r2SCAN+rVV10 predicts that polar orthorhombic (Pca21) HfO2 with Ca on 6.25% of the cation sites and compensating vacancies on 3.12% of the O sites (clamped to the polar phase's (001) plane at -2% biaxial strain, in its own lowest orientation, one quasi-random Hf30Ca2O62 cell) has a volume per cation of 33.29 Å³ and a mean in-plane stress (tensile positive) of -1.7 GPa.
r2SCAN+rVV10 predicts that wurtzite AlN co-doped with 25% Mg and 25% Hf on the cation sublattice, with the dopants forming complete columns along the c axis (stress-free, Al24Mg12Hf12N48 cell, uniform polarization reversal through the layered hexagonal structure) has a VTS per cation of 22.71 Å³, an axial ratio c/a at the transition state of 1.276 and a calculated bandgap energy (at the transition state) of 2.26 eV.